DFT results

compound	symmetry	method	E_onset (direct absorption, α = 1/μm) [eV]	calculated absorption onset relative to the band gap [eV]	E_onset (direct absorption, α = 10/μm) [eV]	α_direct at λ = 589 nm [per μm]	photovoltaic efficiency limit of a 0.5 μm film from direct optical transitions [%]
C4H6O2S2	P-1	r²SCAN+rVV10 shifted to the HSE06 gap	3.78	0.10	3.90	0.00	0.3
ZnSO4	Pmn21	r²SCAN shifted to the HSE06 gap	7.46	1.23	8.01	0.00	0.0